Sc4InSnC2 [#187], niobium replacing scandium (site 1 of 2), 1 in every 16 substituted by mBEEF (remark: doubtful: it includes the strain energy of another functional's geometry) -> substitution energy 0.27 eV
MgCd5Te6 [#3], zinc replacing cadmium (site 3 of 3), 1 in every 10 substituted by PBEsol -> substitution energy 0.04 eV
MgRuIn2 [#63], osmium replacing ruthenium, 1 in every 6 substituted by LDA (remark: doubtful: it includes the strain energy of another functional's geometry) -> substitution energy 0.66 eV
Cu2Sb-type MnAlGe [P4/nmm], Sb substituting for Al, 1 in 8 by r²SCAN -> substitution energy 1.67 eV
orthorhombic perovskite KNbO3, tin replacing niobium, 1 in every 8 substituted by MS0 (remark: doubtful: it includes the strain energy of another functional's geometry) -> substitution energy 6.14 eV
Ge3Si3C4 [#44], phosphorus replacing germanium (site 1 of 3), 1 in every 15 substituted by r2SCAN+rVV10+SOC (remark: doubtful: it includes the strain energy of another functional's geometry) -> substitution energy 0.86 eV
Ba2Au [#164], cadmium replacing gold, 1 in every 9 substituted by MACE-MPA-0 (machine-learned potential) -> substitution energy 1.35 eV
Ba5La3S8 [R-3m], Cs substituting for Ba (site 2 of 3), 1 in 10 by WC (remark: doubtful: it includes the strain energy of another functional's geometry) -> substitution energy 1.85 eV